Computed values

- Na2MgZrS4 [P2/m], (111) surface: r2SCAN meta-GGA surface energy 0.4 J/m2
- AlGe2Si2As [P3m1], temperature: 300: r2SCAN meta-GGA c-axis κ_lat at 300 K from first-principles Boltzmann transport (r²SCAN) 85.10 W/m-K, lattice thermal conductivity enhancement on isotopic purification at 300 K (r2SCAN) 23.8 %
- V2SnC MAX phase [P63/mmc]: r2SCAN meta-GGA volume 14 Å3/atom
- MgNiO2 [R-3m]: r²SCAN+U G-modulus 121 GPa, Young's modulus 300 GPa